Computed values

Calculations on Cs3Al2As3 in P21/m with HSE06 yield a calculated bandgap energy of 1.84 eV.

Calculations on PtGe2 in P-1 with r²SCAN yield a second-order elastic constant C24 of 7.2 GPa, a second-order elastic constant C25 of -12.8 GPa, a second-order elastic constant C26 of 2.3 GPa, a second-order elastic constant C34 of 10.4 GPa, a second-order elastic constant C35 of 30.8 GPa and a second-order elastic constant C36 of -8.8 GPa.

Calculations on Pd₆PtZn in Fm3̄m, no. 225 with r²SCAN yield a volume of 14.7 Å³/atom.

Calculations on Cs₂Rb₄Be₂O₅ in C2/m, no. 12 with r²SCAN yield an average Cs Bader charge of 0.78 e, an average Rb Bader charge of 0.79 e, an average Be Bader charge of 1.73 e and an average O Bader charge of -1.64 e.

With r²SCAN, we obtain for La₂MgPd₂ in P4/mbm, no. 127 a real part of the dielectric function at 633 nm of -4.6 and an imaginary permittivity ε″ at 633 nm of 12.

With r²SCAN, we obtain for Zr₂NbGa₂ in P4/mbm, no. 127 an abs(CQ) for Nb of 56.9 MHz, a highest Nb NQR frequency of 9.48 MHz, a Ga-site Vzz of -3.70 ×10²¹ V/m², an asymmetry parameter η of the Ga EFG tensor of 0.44, an abs(CQ) for Ga of 15.3 MHz and a highest Ga NQR frequency of 7.89 MHz.

With r²SCAN, we obtain for Fe2AlGe in P4/mmm an Im ε_inter at ħω = 0.5 eV of 36, an Im ε_inter at ħω = 0.75 eV of 28, an Im ε_inter at ħω = 1 eV of 20, an Im ε_inter at ħω = 1.25 eV of 16, an Im ε_inter at ħω = 1.5 eV of 21 and an Im ε_inter at ħω = 2 eV of 16.

Calculations on Sr₃Rh₂Ga₄ in C2/m, no. 12 with r²SCAN yield an average atomic basin volume of strontium from Bader analysis of 20.2 Å³, an average atomic basin volume of rhodium from Bader analysis of 25.6 Å³ and an average atomic basin volume of gallium from Bader analysis of 25.4 Å³.

Calculations on La2B5 in C2/c with r²SCAN yield a maximum ρλ over the transport axes of 51.3 ×10⁻¹⁶ Ω m² and a current spin polarization of 15 %.

Calculations on AuSnPSe₃ in P1̄, no. 2 with r²SCAN+rVV10 yield a second-order elastic constant C11 of 61.6 GPa, a second-order elastic constant C12 of 4.3 GPa, a second-order elastic constant C13 of 10.1 GPa, a second-order elastic constant C22 of 44.8 GPa, a second-order elastic constant C23 of 9.0 GPa and a second-order elastic constant C33 of 34.8 GPa.

Calculations on PbTaNbO₆ in P3̄1c, no. 163 with r²SCAN shifted to the HSE06 gap + spin-orbit coupling yield a long-wavelength refractive index of 2.20, a clamped-ion dielectric permittivity ε(∞) of 4.86, a RI at 589 nm of 2.28, an optical birefringence (λ → ∞) of 0.046, a birefringence value (Δn) at λ = 589 nm of 0.040 and a reciprocal dispersive power of 21.

With r²SCAN, we obtain for BaCaPtGa in Amm2, no. 38 a bulk modulus B of 27 GPa.